SiO2(101) (α-cristobalite, 4.9 single silanols/nm²), band of the C-C stretch of CH3 bonded to C (mixed with the rock of CH3 bonded to C; 2 modes per cell) at the reacting site after the step O-H* + Mo(NtBu)2(NMe2)2 → O-Mo(NtBu)2(NMe2)* + HNMe2, cell covering 1.6 square nanometres
functional: PBEsol
remark: not checked against measurements; the product may have lower forms; rough, from few k-points
integrated IR absorption intensity per cell, summed over both in-plane polarisations: 47 km/mol